Simulation summary

Calculations on the (111) ISF in GaAs in F4̄3m, #216 (with 10×10²⁰ free holes per cm³) with DFT (r2SCAN) (remark: not checked against measurements) yield a fault energy per unit area of 50.5 mJ/m².

Calculations on the coherent twin interface on the (111) plane in ZnS in F4̄3m, #216 (a rotation twin, under 2% tensile biaxial strain in the plane) with HSE06 on r2SCAN geometries (remark: not checked against measurements) yield a fault energy per unit area of 3.5 mJ/m².

Calculations on the antiphase boundary with (110) as its boundary plane in AlAs in F4̄3m, #216 (after sliding sideways from the ideal structure, with 10×10²⁰ free electrons per cm³) with DFT (r2SCAN) (remark: not checked against measurements) yield a fault energy per unit area of 947 mJ/m².

With LDA on r2SCAN geometries, we obtain for the coherent twin interface on the (111) plane in AlSb in F4̄3m, #216 (a rotation twin, with 10×10²⁰ free holes per cm³) (remark: not checked against measurements) a fault energy per unit area of 8.8 mJ/m².

With HSE06 on r2SCAN geometries, we obtain for the (111) ISF in BN in F4̄3m, #216 (under 3% compressive strain along the plane's normal, counting the work against that constant stress) (remark: not checked against measurements) a fault energy per unit area of 340 mJ/m².

Calculations on the coherent twin interface on the (111) plane in GaSb in F4̄3m, #216 (a rotation twin, with 2×10²⁰ free electrons per cm³) with HSE06 on r2SCAN geometries (remark: not checked against measurements; the cell has little or no gap) yield a fault energy per unit area of 21.5 mJ/m².

Calculations on the (0001) 1SSF(4,2) in SiC in P6₃mc, #186 (6H polytype, Zhdanov numbers counted towards the Si face) with DFT (r2SCAN) yield a fault energy per unit area of 2.3 mJ/m².

Calculations on the superlattice extrinsic stacking fault (SESF) on (111) in Ni₃Ga in Pm3̄m, #221 (with a shift of 1/3[-1-12] on each of two neighbouring planes) with PBEsol on r2SCAN geometries (remark: the same calculation in r2SCAN missed its lab check) yield a fault energy per unit area of 99.5 mJ/m².